DFT results

| crystal | case | theory | result |
|---|---|---|---|
| hydroxylated α-cristobalite SiO2(101) (4.9 OH/nm², single silanols) | etch step (*O)2(*S)SiF + H(g) → (*O)2SiHF + *S• (H• breaking the Si-S back bond, from the Si side; S in place of one of the site's O neighbours), cell area 1.63 nm² | r²SCAN+rVV10 | highest occupied level of the slab (before the step, relative to vacuum) -7.26 eV; lowest unoccupied level of the slab (before the step, relative to vacuum) -1.59 eV; change in the cell's outward dipole (at the transition state, from the surface before the step) 0.03 e Å |
| β-Si3N4(0001) with respective NH2 and NH surface densities of 6.0 and 6.0 nm⁻² | reaction Ta-N-H* + Ti(NMe2)4 → Ta-N-Ti(NMe2)3* + HNMe2 (next cycle's ligand exchange; following N-H* + TaCl5 → N-TaCl4* + HCl and then N-TaCl4* + NH3 → N-TaCl3(NH2)* + HCl and then N-TaCl3(NH2)* + NH3 → N-TaCl2(NH2)2* + HCl and then N-TaCl2(NH2)2* + NH3 → N-TaCl(NH2)3* + HCl and then N-TaCl(NH2)3* + NH3 → N-Ta(NH2)4* + HCl; the grafted Ta is bonded to one NH of the surface), cell area 1.50 nm² | r²SCAN+rVV10 | highest occupied level of the slab (before the step, relative to vacuum) -4.36 eV; lowest unoccupied level of the slab (before the step, relative to vacuum) -0.98 eV |